{"formula": "V6AlSb", "sg": "Amm2, orthorhombic", "xc": "r²SCAN", "antimony 5p occupation number per atom": 3.7, "Sb 5p-band center vs. EF (occupied states) [eV]": -4.59}
{"formula": "CeMn2UO8", "sg": "I-4, tetragonal", "xc": "r2SCAN+U", "cerium 5d occupation number per atom": 1.4, "centre of gravity of the occupied Ce 5d states with respect to the top of the valence band [eV]": -3.69, "cerium 4f occupation number per atom": 0.8, "centre of gravity of the occupied Ce 4f states with respect to the top of the valence band [eV]": -1.99, "manganese 3d occupation number per atom": 4.9, "centre of gravity of the occupied Mn 3d states with respect to the top of the valence band [eV]": -3.57}
{"formula": "AlSb2Se2Cl4", "sg": "P-1, triclinic", "xc": "r2SCAN+rVV10", "chlorine 3p occupation number per atom": 5.5, "centre of gravity of the occupied Cl 3p states with respect to the top of the valence band [eV]": -3.35}
{"formula": "PrGeSi", "sg": "Imma, orthorhombic", "xc": "r²SCAN", "silicon 3p occupation number per atom": 2.8, "Si 3p-band center vs. EF (occupied states) [eV]": -3.92}
{"formula": "CaSn2O4", "sg": "Imma, orthorhombic", "xc": "r²SCAN", "tin 5s occupation number per atom": 1.1, "centre of gravity of the occupied Sn 5s states with respect to the top of the valence band [eV]": -5.64, "tin 5p occupation number per atom": 1.0, "centre of gravity of the occupied Sn 5p states with respect to the top of the valence band [eV]": -4.34, "oxygen 2p occupation number per atom": 5.1, "centre of gravity of the occupied O 2p states with respect to the top of the valence band [eV]": -3.64}
{"formula": "Y2Ir4CuGe3", "sg": "P-4m2, tetragonal", "xc": "r²SCAN", "germanium 4s occupation number per atom": 1.4, "Ge 4s-band center vs. EF (occupied states) [eV]": -9.84, "germanium 4p occupation number per atom": 2.9, "Ge 4p-band center vs. EF (occupied states) [eV]": -4.36}
{"formula": "Sr8Cr3RuO16", "sg": "I422, tetragonal", "xc": "r2SCAN+U", "chromium 3d occupation number per atom": 4.0, "centre of gravity of the occupied Cr 3d states with respect to the top of the valence band [eV]": -3.21, "ruthenium 4d occupation number per atom": 5.6, "centre of gravity of the occupied Ru 4d states with respect to the top of the valence band [eV]": -4.63, "oxygen 2p occupation number per atom": 5.1, "centre of gravity of the occupied O 2p states with respect to the top of the valence band [eV]": -2.83}
{"formula": "NdNi9In2", "sg": "P4/mbm, tetragonal", "xc": "r²SCAN", "neodymium 5d occupation number per atom": 2.5, "Nd 5d-band center vs. EF (occupied states) [eV]": -2.80, "nickel 3d occupation number per atom": 8.8, "Ni 3d-band center vs. EF (occupied states) [eV]": -2.07, "indium 5s occupation number per atom": 1.2, "In 5s-band center vs. EF (occupied states) [eV]": -6.69}
{"formula": "CsRb2RuF6", "sg": "Pmmn, orthorhombic", "xc": "r²SCAN", "fluorine 2p occupation number per atom": 5.7, "centre of gravity of the occupied F 2p states with respect to the top of the valence band [eV]": -5.13}
{"formula": "YFeNiSi2", "sg": "I-4m2", "xc": "r²SCAN", "silicon 3p occupation number per atom": 3.1, "Si 3p-band center vs. EF (occupied states) [eV]": -3.51}
{"formula": "SrLa2Co3O9", "sg": "P1, triclinic", "xc": "r2SCAN+U", "lanthanum 5d occupation number per atom": 1.1, "centre of gravity of the occupied La 5d states with respect to the top of the valence band [eV]": -2.83, "lanthanum 4f occupation number per atom": 0.2, "centre of gravity of the occupied La 4f states with respect to the top of the valence band [eV]": -1.86, "cobalt 3d occupation number per atom": 6.9, "centre of gravity of the occupied Co 3d states with respect to the top of the valence band [eV]": -3.96}
{"formula": "Y12Fe6Ge", "sg": "Im-3, cubic", "xc": "r²SCAN", "germanium 4p occupation number per atom": 3.3, "Ge 4p-band center vs. EF (occupied states) [eV]": -2.11}
{"formula": "PdV2O6", "sg": "C2/m, monoclinic", "xc": "r²SCAN", "palladium 4d occupation number per atom": 8.4, "centre of gravity of the occupied Pd 4d states with respect to the top of the valence band [eV]": -2.28, "vanadium 3d occupation number per atom": 2.9, "centre of gravity of the occupied V 3d states with respect to the top of the valence band [eV]": -4.58, "oxygen 2p occupation number per atom": 4.8, "centre of gravity of the occupied O 2p states with respect to the top of the valence band [eV]": -4.09}
{"formula": "BaCu2Ge", "sg": "Pmmn, orthorhombic", "xc": "r²SCAN", "germanium 4p occupation number per atom": 3.9, "Ge 4p-band center vs. EF (occupied states) [eV]": -2.86}
{"formula": "Cs3Rb2KH6", "sg": "C2/m, monoclinic", "xc": "r2SCAN+rVV10", "hydrogen 1s occupation number per atom": 1.6, "centre of gravity of the occupied H 1s states with respect to the top of the valence band [eV]": -0.63}
{"formula": "C8H7EuO9S", "sg": "P-1, triclinic", "xc": "r2SCAN+rVV10", "europium 5d occupation number per atom": 1.1, "centre of gravity of the occupied Eu 5d states with respect to the top of the valence band [eV]": -3.90, "europium 4f occupation number per atom": 6.2, "centre of gravity of the occupied Eu 4f states with respect to the top of the valence band [eV]": -0.76, "hydrogen 1s occupation number per atom": 0.5, "centre of gravity of the occupied H 1s states with respect to the top of the valence band [eV]": -5.86}